Calculated properties

Calculations on MgSn2P2 in R-3m with r2SCAN+rVV10 yield a theoretical density of 4.88 g/cm³, an E_coh of 3.44 eV per atom and a total DOS at the Fermi energy of 0.23 per eV per atom.